Q: What does HSE06 on r2SCAN geometries give for an O atom (bonded to 3 In and 1 Ga at 1.90 to 2.39 Å) in a-InGaO (In:Ga = 2:1) (quenched, defect-free, sample ID 8) (remark: such values missed their lab check; a learned potential made the glass)?
A: The oxygen-17 quadrupolar coupling C_Q is -3.45 MHz.

Task: estimate the DFT (r2SCAN) result for an H atom (neighbours Zn at 1.64 Å (which has 3 O), Ga at 2.02 Å (4 O); nearest O at 2.39 and 2.65 Å) at an O vacancy with one H 3.1 Å away (charge -1; as H on metal; the missing O was bonded to 1 In, 1 Ga and 2 Zn; the metals nearest to the vacant site are In at 1.7 Å, In at 2.1 Å, Zn at 2.2 Å, Ga at 2.7 Å and Zn at 3.2 Å) in amorphous In-Ga-Zn-O (In:Ga:Zn = 1:1:2) (remark: such values missed their lab check, which had only other elements; a learned potential made the glass; metals trap two of the electrons, and in HSE06 such forms are almost never as stable as charge +1; includes a lasting rearrangement of the glass).
Answer: NQCC C_Q for ²H 0.057 MHz and η (EFG) 0.23

Task: estimate the r2SCAN ΔSCF on HSE06 geometries result for an O atom (bonded to 2 Si at 1.79 to 1.91 Å and 1 In at 2.19 Å; 2.4 Å from the defect's centre; 0.4 Å into the amorphous SiO2 from the interface) at interstitial O (charge -2; 1.6 Å into the amorphous SiO2 from the interface) in a stack of amorphous SiO2/amorphous InGaZnO4 heterostructure (remark: atoms' shifts narrowly missed their lab check; one small model of the interface; includes a wider rearrangement of the stack; atoms move off their sites).
Answer: ΔBE (O 1s, same atom, with defect minus without) -2.64 eV

Task: estimate the DD-r2SCAN result for the fluorine-vacancy pair (F_O–V_O) in α-quartz SiO2 (spin-polarized, total moment 1 μB at charge state +2 and 0 μB at charge state +1, not the lowest-energy structure but a metastable one at charge state +2) (remark: one charge is never the lowest (negative U); the pair isn't bound at some charges; such values missed their lab check).
Answer: vertical transition energy for radiative electron capture, initial charge state +2 5.51 eV and optical ionization energy (vertical) for hole detrapping from charge +2 5.07 eV